DFT results

transition-state theory on rev-vdW-DF2//r2SCAN+rVV10 run on AlN(0001), with NH2 on three in four of the top Al atoms and NH3 on the rest, carrying the product of Ru(PhEt)(Et-chd) → Ru(PhEt)* + Et-chd, reaction Ru(PhEt)* + H2 → Ru(H2)* + PhEt (with the co-reactant's H-H bond parted), supercell area 1.00 nm², p_gas = 10 Pa (remark: not checked against measurements; a higher saddle may lie on the way; a lower path may exist; includes a rearrangement of the surface; the polar slab has an unscreened field; the precursor's own reaction is doubtful) finished: log10 of the net turnover frequency in s⁻¹ at 150 °C, neglecting competing reactions = -6.3, log10 of the net turnover frequency in s⁻¹ at 250 °C, neglecting competing reactions = -4.3, log10 of the net turnover frequency in s⁻¹ at 350 °C, neglecting competing reactions = -2.9, log10 of the net turnover frequency in s⁻¹ at 450 °C, neglecting competing reactions = -1.9
transition-state theory on r2SCAN+rVV10 run on amine-functionalized monoclinic HfO2(001) bearing 3.8 bridging NH2 and 3.8 bridging OH groups per square nanometer, reaction N-H* + MoO2Cl2 → N-MoO2Cl* + HCl at a full inhibitor layer of aniline (bound by aniline + NH2* → C6H6N* + NH3; 3.8 per nm²), less one molecule per cell,, supercell area 1.06 nm², p_gas = 10 Pa (remark: not checked against measurements; an unconfirmed saddle; the slab has a lower form; with estimated vibrations) finished: log10 of the net turnover frequency in s⁻¹ at 250 °C, neglecting competing reactions = 4.0, log10 of the net turnover frequency in s⁻¹ at 400 °C, neglecting competing reactions = 3.6, log10 of the net turnover frequency in s⁻¹ at 550 °C, neglecting competing reactions = 2.8
transition-state theory on optB88-vdW//r2SCAN+rVV10 run on bare CoSi2(111), ending in a Si-Co-Si trilayer, reaction [C5H14NSi]* + Ru(tmm)(CO)3 → [C5H14NSi]Ru(tmm)(CO)2* + CO (Ru(tmm)(CO)3 = tricarbonyl(trimethylenemethane)ruthenium) at a full inhibitor layer of (dimethylamino)trimethylsilane (bound by SiMe3(NMe2) → SiC5H14N* + H*; 2.7 per nm²), 1.10 nm² cell, gas at 10 Pa (remark: not checked against measurements; from a constrained structure, not a true saddle; the final products' energy is unknown; with estimated vibrations) finished: log10 of the net turnover frequency in s⁻¹ at 150 °C, neglecting competing reactions = -36.7, log10 of the net turnover frequency in s⁻¹ at 250 °C, neglecting competing reactions = -30.3, log10 of the net turnover frequency in s⁻¹ at 350 °C, neglecting competing reactions = -25.9
transition-state theory on rev-vdW-DF2//r2SCAN+rVV10 run on bare cobalt(0001), reaction [C4H9S]* + CoCp2 → C5H5* + [C4H9S]Co(C5H5) (CoCp2 = bis(cyclopentadienyl)cobalt) at a full inhibitor layer of butanethiol (bound by BuSH → C4H9S* + ½ H2; 6.1 per nm²), less one molecule per cell,, supercell area 1.47 nm², p_gas = 10 Pa (remark: not checked against measurements; a structure isn't fully relaxed; an inhibitor lifts off the surface, over an unknown barrier; from a constrained structure, not a true saddle; its electronic state is in doubt; the final products' energy is unknown; with estimated vibrations) finished: log10 of the net turnover frequency in s⁻¹ at 150 °C, neglecting competing reactions = -29.2, log10 of the net turnover frequency in s⁻¹ at 250 °C, neglecting competing reactions = -23.9, log10 of the net turnover frequency in s⁻¹ at 350 °C, neglecting competing reactions = -20.2